Ru3CuAl4 (P2/m) was studied in r2SCAN meta-GGA, where its average Ru-site bond length (first coordination sphere) equals 2.691 Å. Within DFT (PBEsol), NiRu5Si6 (No. 12) is found to have an average Ru-site bond length (first coordination sphere) of 2.660 Å. Within r2SCAN meta-GGA, Ru7Nb2 (No. 12) is found to have an average Ru-site bond length (first coordination sphere) of 2.752 Å. Y4Ru4Ga (C2/m) was studied in r2SCAN meta-GGA, where its average Ru-site bond length (first coordination sphere) equals 2.796 Å.